First-principles data

triclinic LiNa₃O₅W in #2, (1 1 0) surface plane, film thickness 8.7 Å by HSE06 -> ionization energy 5.97 eV
orthorhombic MoSe₂Te₂W in #25 by LDA -> theoretical maximum bandgap in the neighbourhood of the Fermi energy 0.705 eV, theoretical energy gap between occupied and unoccupied states 0.705 eV
BaO₆RhTe, (112̄0) thin film, ~8 Å thick, indexed on the ordered crystal's axes, outermost O replaced by Se by PBEsol -> ⟨d_NN⟩ 2.067 Å, thickness d from the bottommost to the topmost atom 8.705 Å, shortest interatomic distance between a substituted site and the remainder of the film 2.299 Å
SrCaAg2O4 in P-1 by PBEsol (remark: doubtful) -> static relative permittivity 23.2
SrRh2SiAs in I4mm, (100) surface, 8.2 Å film by r2SCAN -> surface formation energy 1.16 J m⁻²
tetragonal Au₆CaSi₂ in #123, Pt-for-Au substitution (PtAu) (14-fold site), site fraction 1/24 by PBEsol -> substitutional energy -0.16 eV
tetragonal B₂Fe₅Si in #140, Al-for-B substitution (AlB), site fraction 1/8 by HSE06 -> D(E) averaged from about 0.4 eV below to about 0.4 eV above E_F 0.281 states/eV per atom, near-E_F spin polarization -28.72 %, largest single-site spin moment (m_max) 2.927 μB
Cr2GaC MAX phase in P63/mmc, Re substituting for Cr, 1 in 16 by PBEsol -> D(E) averaged from about 0.4 eV below to about 0.4 eV above E_F 0.894 states/eV per atom, near-E_F spin polarization 0.46 %, total spin moment m_s of the cell 0.197 μB, largest single-site spin moment (m_max) 0.252 μB
rhombohedral Al₃RhS₆ in #148, (112̄0) surface plane, film thickness 9.0 Å by HSE06 -> ⟨d_NN⟩ 2.301 Å, z_max − z_min of the slab's atomic positions 8.658 Å, shortest interatomic distance 2.224 Å
rhombohedral Co₂Fe₃Ni₂ in #160, (112̄0) surface plane, film thickness 6.2 Å by r2SCAN -> workfunction 4.04 eV
tetragonal InO₈V₂Y in #119, (1 0 0) surface plane, film thickness 7.0 Å by HSE06 -> theoretical electronic band gap 4.24 eV
orthorhombic RhTa₅ in #65, (0 1 0) surface plane, film thickness 20.3 Å by HSE06 (remark: doubtful: it includes the strain energy of another functional's geometry) -> surface formation energy 3.06 J m⁻²
cubic PdSSn in #198, (0 0 1) surface plane, film thickness 6.1 Å by PET-OMAD-S (machine-learned potential) -> surface formation energy 0.72 J m⁻²
monoclinic CsKNa₂Te₂ in #12 by PBEsol -> lattice constant a 9.261 Å, lattice parameter b 5.347 Å, lattice parameter c 8.814 Å
triclinic HfS₈SnTi₂ in #2 by LDA (remark: doubtful: it includes the strain energy of another functional's geometry) -> excess enthalpy over a mechanical mixture of C2/m TiSnS₄ and C2/m TiHfS₄ 17.20 meV per atom
tetragonal Ga₂MoNb₂ in #127, (1 0 1) surface plane, film thickness 6.2 Å by PET-MAD-S 1.6 (machine-learned potential) -> surface formation energy 2.49 J m⁻²
orthorhombic CaPt₂Y in #38 by PET-OMAD-S (machine-learned potential) -> Hill-averaged shear modulus G_H 33.28 GPa, Hill Young's modulus E_H 88.39 GPa, Hill-averaged Poisson ratio 0.328, longitudinal sound velocity v_l (polycrystalline) 3.612 km/s, isotropic aggregate V_S 1.828 km/s, Debye temperature (elastic) 218.9 K
tetragonal Nb₅TaW₂ in #139, (1 0 0) surface plane, film thickness 6.9 Å by PET-MAD-S 1.6 (machine-learned potential) -> surface formation energy 2.57 J m⁻²
Ag₄Cu₅, (001) thin film, film thickness ~12 Å, {531}-oriented with respect to the parent cubic axes by HSE06 -> D(E) averaged from about 0.2 eV below to about 0.2 eV above E_F 0.235 states/eV per atom
monoclinic As₂Ni₃Sb₂ in #14 by PBEsol -> bulk modulus B 119 GPa
hexagonal Ge₇Ni₁₂Pd₂ in #174, neutral missing Pd atom (VPd) (site 1 of 2), 42-atom supercell, elemental reference states by PBEsol -> ΔE_f 1.23 eV
tetragonal Al₂Cu₅Si in #139, (1 0 0) surface plane, film thickness 7.5 Å by PBEsol -> theoretical electronic band gap 0.00 eV
LaSnSe in I4/mmm, (100) surface, 6.3 Å film by HSE06 -> D(E) averaged from about 0.2 eV below to about 0.2 eV above E_F 0.407 states/eV per atom
tetragonal NbRu₂Ti in #123, (1 1 0) surface plane, film thickness 10.8 Å by HSE06 -> theoretical electronic band gap 0.00 eV
tetragonal AlGa₂N₄Sc in #115, neutral missing Ga atom (VGa), 32-atom host supercell by HSE06 (remark: doubtful: a hybrid seldom loses a moment, so this one has probably kept a false state from its start) -> theoretical maximum bandgap in the neighbourhood of the Fermi energy 1.826 eV, theoretical energy gap between occupied and unoccupied states 0.000 eV, total spin moment m_s of the cell 0.000 μB, largest single-site spin moment (m_max) 0.000 μB
tetragonal Al₃La₂Pt₄Si in #115 by AM05 -> D(E) averaged from about 0.4 eV below to about 0.4 eV above E_F 0.610 states/eV per atom
cubic MnTe₂ in #205, (0 0 1) surface plane, film thickness 12.6 Å by BLYP -> workfunction 4.07 eV
monoclinic As₃V₅ in #15, Ge-for-As substitution (Ge_As) (next to 2 As and 8 V), site fraction 1/12 by mBEEF (remark: doubtful: it includes the strain energy of another functional's geometry) -> substitutional energy -0.18 eV
cubic CaFe₄Sb₁₂ in #204, Pb-for-Sb substitution (PbSb), site fraction 1/24 by PBEsol -> lattice constant a 9.085 Å, mean dopant-site bond length (CN = 2) 2.596 Å, change in average atomic volume 0.701 %
triclinic Cu₄InPd₇ in #2, (0 0 1) surface plane, film thickness 19.8 Å by r2SCAN -> D(E) averaged from about 0.2 eV below to about 0.2 eV above E_F 0.423 states/eV per atom
ScTiIr, (001) film, about 8 Å thick (on the ordered crystal's own axes) by r2SCAN -> D(E) averaged from about 0.2 eV below to about 0.2 eV above E_F 1.035 states/eV per atom
tetragonal ClF₅Tl₂V in #107 by PBEsol -> mean atomic volume 18.5 Å³/atom